| Formula | Symmetry | Case | Functional | Result |
|---|---|---|---|---|
| Sr₄SnN₄ | C2/c | - | DD-r2SCANH with spin-orbit coupling | lowest direct band-to-band transition energy minus band gap in DD-r2SCANH 0.05 eV |
| Hf₆O₂N | P-31m | - | DFT (r2SCAN) | calculated band gap 0.0 eV |
| BaCu₂SnS₄ | P3₁21 | - | Boltzmann equation in the hybrid HSE06 | relative coherence contribution to the lattice thermal conductivity at 300 K (BTE, HSE06) 12.49 %; lattice thermal conductivity anisotropy ratio κ_max/κ_min at 300 K (BTE, HSE06) 1.05; HSE06-BTE phonon thermal conductivity at 300 K, minimised over all directions 1.49 W m-1 K-1; average phonon linewidth as a percentage of frequency at 300 K from a BTE calculation at the HSE06 level 4.71 %; Tr(κph)/3 at 300 K at the HSE06 level 1.54 W m-1 K-1 |
| Sr₃GaGe₃ | Imm2 | - | DFT (r2SCAN) | shear modulus μ 33 GPa; Young's modulus 80 GPa |
| langasite-type Ba₃Fe₃NbSi₂O₁₄ | - | - | r2SCAN+U | Λ50 (r2SCAN+U phonon BTE, 300 K) 22.4 nm; four-phonon contribution to the total scattering rate of heat-carrying phonons at 300 K (BTE, r2SCAN+U) 8.7 % |
| D023 Pd₃In | - | - | DFT (r2SCAN) | net spin moment 0.0 μB/atom |
| SrCaSn | Pnma | temperature: 750 | r2SCAN+rVV10 | c-axis lattice thermal conductivity at 750 K from the Boltzmann transport equation with r2SCAN 0.86 W m-1 K-1 |
| ordered Sn₀.₅Ge₀.₅O₂ | Cmmm | - | DFT (r2SCAN) | ρ 6.60 g/cm3; energy above the lowest-energy combination of other phases 49 meV per atom; cohesive energy per atom 4.84 eV per atom |
| Tl₅Hg₂Te₅ | C2/m | - | r2SCAN, with independent particles | thin-film extinction coefficient (k) at λ = 193 nm 1.69; index of refraction of the film at 193 nm 0.95; thickness for OD 3 at 193 nm 67 nm |
| Zn₂InCr₃S₈ | R-3m | - | DFT (r2SCAN) | lowest optical phonon frequency 88 cm^-1 |
| R-phase BiFeO₃ | - | gap: own, wavelength: 365, period: 100, width: 30, height: 150 | r2SCAN+U, with independent particles | index of refraction of the film at 365 nm 3.09; thin-film extinction coefficient (k) at λ = 365 nm 0.72 |
| HfGeSe | P4/nmm | - | the Boltzmann equation for a metal (on r2SCAN's electron-phonon coupling, with PBEsol's spin-orbit correction) | r2SCAN electron mean free path at 300 K, including any spin-orbit correction 23.5 nm; phonon-limited electrical resistivity at 300 K 26.73 uOhm cm; r2SCAN resistivity of a square wire of width 8 nm at 300 K, including any spin-orbit correction 83.6 uOhm cm; Drude relaxation time at 300 K (r2SCAN, with any spin-orbit correction) 37.0 fs; ratio of worst-direction to best-direction resistivity in r2SCAN, after any SOC correction 5.67; r2SCAN electron-phonon resistivity at 300 K in the lowest-resistivity direction, including any SOC correction 19.39 uOhm cm |
| FeSi | Pm-3m | - | time-dependent r2SCAN | main EELS peak energy (TDDFT) 24.7 eV |
| ZrNbO₄F | P222₁ | temperature: 300, carriers: electrons, doping: 19 | r2SCAN's bands with HSE06's correction to the gap (with spin-orbit coupling) | calculated fundamental gap including spin–orbit effects 4.80 eV |
| antiperovskite La₃InN | - | - | r2SCAN+rVV10 | bulk modulus 71 GPa |
| Ir3Si | I4/mcm | (103) surface | DFT (PBEsol) | surface energy γ 3.0 J m⁻² |